Computed values

With r²SCAN, we obtain for a Si dangling bond (backed by three Si, a model of the Pb1 centre) near the interface of SiO₂/Si(001) (model 2) (E_F at VBM(Si), relative to H₂ molecules, site 1.1 Å into Si from interface 2) (remark: one site in one model; not checked against measurements) an E^f (q = +1), H-passivated site as reference of 1.16 eV, an E^f (q = 0), H-passivated site as reference of 0.99 eV and an E^f (q = -1), H-passivated site as reference of 1.85 eV.